With DFT-r2SCAN, we obtain for Ir₂BaO₆ (P3̄1m) a B0 of 96 GPa.
Calculations on Cr3Ir5 (I4/mmm) with DFT-r2SCAN yield a Cr 3d electron count per atom (filled states) of 5.0, an occupied Cr 3d band centre relative to EF of -2.14 eV, an Ir 5d electron count per atom (filled states) of 7.9 and an occupied Ir 5d band centre relative to EF of -3.53 eV.
With r²SCAN+rVV10, we obtain for HgBr2 (Cmc21) an E_f of -0.54 eV/atom. When it is measured, the formation enthalpy is -40.8 kcal/mol, or -0.59 eV/atom (single crystal, 298 K).
With DFT-r2SCAN, we obtain for Ba3Ta6Si4O26 (P-62m) an electric field gradient (EFG) Vzz at barium nuclei of -1.92 ×10²¹ V/m², a barium electric field gradient (EFG) asymmetry parameter of 0.37, an unsigned quadrupole coupling constant (QCC) of Ba of 11.0 MHz, a position of the highest-frequency peak in the barium NQR spectrum of 5.60 MHz, an electric field gradient (EFG) Vzz at tantalum nuclei of -16.7 ×10²¹ V/m² and a tantalum electric field gradient (EFG) asymmetry parameter of 0.04.
With DFT-r2SCAN, we obtain for Co2RhIr (I-4m2) a lightness in the CIE L*a*b* color space of 88, a color coordinate a* of -3, a CIELAB b* (+ yellow, − blue) of 0.00 and a C* (CIELAB color) of 3.
Calculations on RbAlN₄H₈ (P4/n) with DFT-HSE06 yield a calculated electronic band gap of 4.79 eV.
With DFT-r2SCAN, we obtain for Zn₂AuY (Cmcm) a bulk resistivity times mean free path along the axis where the product is largest of 14.0 ×10⁻¹⁶ Ω m².
Calculations on Zn₂Mg₂Ca₃ (C2/m) with DFT-r2SCAN yield a bandwidth of hyperbolic dispersion of 0.00 eV and an average interband dielectric loss factor ε″ over the 800–2500 nm band of 40.
Calculations on Zr3Cu2Zn4 (Cccm) with DFT-r2SCAN yield a magnetization M of 0.02 Bohr magnetons per atom.
Calculations on Rh₈Fe (I4/mmm) with r²SCAN + SOC yield a magnetocrystalline anisotropy energy per unit volume of 1.63 MJ/m³, a magnetic anisotropy energy (MAE) of 1.2 meV per magnetic atom and a spin magnetisation of 0.17 T.
Calculations on InOF (P4₁2₁2) with r²SCAN shifted to the HSE06 gap yield a static refractive index n(0) of 1.75, an ε∞ of 3.07, a 589 nm refractive index of 1.78, a Δn (long-wavelength limit) of 0.064, a birefringence at 589 nm of 0.062 and a reciprocal dispersive power of 30.
Calculations on Rb₇O₂I₃ (Cmmm) with r²SCAN+rVV10 shifted to the HSE06 gap yield a static refractive index n(0) of 1.75, an ε∞ of 3.06, a 589 nm refractive index of 1.83, a Δn (long-wavelength limit) of 0.044, a birefringence at 589 nm of 0.067 and an optical absorption edge at 1 μm⁻¹ (direct transitions only) of 2.26 eV.